Computed values

compound  space group  system  functional  remark  result
alpha-WP2  -  Sc_W center, 16.7% Sc substitution  DFT (PBEsol)  doubtful: the average over energy may be far from the value at the Fermi level itself, and can even change the other way  average DOS within approximately ±0.4 eV of the Fermi level 0.312 states/eV per atom
Fe2TlS2  I4/mmm  neutral H_i center, 25-atom supercell  DFT (PBEsol)  -  average DOS within approximately ±0.4 eV of the Fermi level 0.500 states/eV per atom
Hf4Ti4C5  R3m  -  r2SCAN+SOC  doubtful: the average over energy may be far from the value at the Fermi level itself, and can even change the other way  average DOS within approximately ±0.4 eV of the Fermi level 0.436 states/eV per atom
Hf2NiCu3Ga2  P3m1  neutral Cu_Ga center (next to 6 Cu), 32-atom supercell  HSE06 hybrid DFT  -  average DOS within approximately ±0.4 eV of the Fermi level 0.351 states/eV per atom
LaPo  Fm-3m  neutral V_Po center, 32-atom supercell  BEEF-vdW  -  average DOS within approximately ±0.4 eV of the Fermi level 1.031 states/eV per atom
Y4AsSe3  I4/mmm  Zr_Y center (next to 2 As and 4 Se), 1/16 substitution  DFT (PBEsol)  -  average DOS within approximately ±0.4 eV of the Fermi level 0.431 states/eV per atom
Ta3W2Mo4  P-3m1  neutral W vacancy, 36-atom cell  HSE03  -  average DOS within approximately ±0.4 eV of the Fermi level 0.557 states/eV per atom
HfMoGe  P31m  -  BEEF-vdW  -  average DOS within approximately ±0.4 eV of the Fermi level 0.876 states/eV per atom
CaIrGa4  Pmma  -  TM  -  average DOS within approximately ±0.4 eV of the Fermi level 0.256 states/eV per atom
CaMgAg5  I-4m2  Cd_Mg center, 1/4 substitution  HSE06 hybrid DFT  -  average DOS within approximately ±0.4 eV of the Fermi level 0.289 states/eV per atom
ZrVCu2Ge4  P4mm  In_Ge center (next to 4 Cu and 4 V), 1/16 substitution  HSE06 hybrid DFT  -  average DOS within approximately ±0.4 eV of the Fermi level 0.245 states/eV per atom
Hf3Zr3Ti2N8  Cm  -  WC  -  average DOS within approximately ±0.4 eV of the Fermi level 0.364 states/eV per atom
ZrHf4Co  P4/mmm  -  HSE06 hybrid DFT  -  average DOS within approximately ±0.4 eV of the Fermi level 0.802 states/eV per atom
Ag4Si  Cc  Al substituting for Si, 1 in 6  r2SCAN meta-GGA  -  average DOS within approximately ±0.4 eV of the Fermi level 0.221 states/eV per atom
Mg2Sc6CO  Fm-3m  neutral V_C center, 40-atom supercell  DFT (PBEsol)  doubtful: the average over energy may be far from the value at the Fermi level itself, and can even change the other way  average DOS within approximately ±0.4 eV of the Fermi level 0.985 states/eV per atom
B2 NiMn  Pm-3m  Zn_Mn center, 12.5% Zn substitution  r2SCAN meta-GGA  -  average DOS within approximately ±0.4 eV of the Fermi level 0.457 states/eV per atom; spin polarization around the Fermi energy -35.40 %; total magnetic moment per cell 32.98 μ_B; largest local magnetic moment (spin contribution) 3.754 μ_B